First-principles data

Calculations on a N interstitial defect in HfZrO₄ in Cmmm with DFT (r2SCAN) (remark: this charge state isn't settled) yield a minimum N–Zr interatomic distance in charge state -5 of 2.12 angstrom.